PBEsol predicts that Re substituting for W in SrWO4 (C2/c) (1 in 4) has a cell spin magnetic moment of 1 μ_B and a maximum local spin moment of 0.390 μ_B. LDA gives the (11$\bar{2}$0) surface of trigonal ScPbIO$_6$ (No. 149) (thickness t = 8.1 Å) a calculated bandgap of 1.86 eV. vdW-DF3-opt2 gives the (110) surface of LaNi3Zn2 (Cmcm) (12.2 Å film) a work function φ of 3.74 eV. HSE06 predicts that Hf5ZrC3N3 (P3m1) has an average DOS within approximately ±0.4 eV of the Fermi level of 0.183 states/eV per atom. r²SCAN gives In4GaTe4Se (Imm2) an a-axis length of 4.311 angstrom, a b lattice parameter of 6.094 angstrom and a lattice parameter c of 21.63 angstrom. PBEsol predicts that Nb substituting for Zr (site 1 of 3) in Zr5TiN6 (C2/m) (1 in 15) has an average DOS within approximately ±0.4 eV of the Fermi level of 0.374 states/eV per atom. PBEsol predicts that MoSiGe (Cmmm) has an average DOS within approximately ±0.4 eV of the Fermi level of 0.182 states/eV per atom. r²SCAN gives TaFe2Pt (I-4m2) an average DOS within approximately ±0.4 eV of the Fermi level of 0.613 states/eV per atom, a spin polarization ratio near the Fermi energy of -50.74 % and a maximum local spin moment of 2.583 μ_B. r²SCAN gives orthorhombic Zn₃SSeTe (#44) an E$_f$ of -0.76 eV/atom. r²SCAN predicts that the (010) surface of SrCuMnSe3 (P21/m) (3.9 Å film) has a surface formation energy of 0.34 J/m². HSE06 predicts that the (100) surface of URh2Ge2 (P4/nmm) (4.1 Å film) (remark: not the ground state) has a calculated bandgap of 0.00 eV. Measurements on bulk URh2Ge2 (phase not stated) find a band gap of 0 eV (a metal, no gap). r2SCAN+D3(BJ) gives monoclinic Sb$_2$SeTe$_2$ (No. 11) an electron effective mass of 0.11 m_0.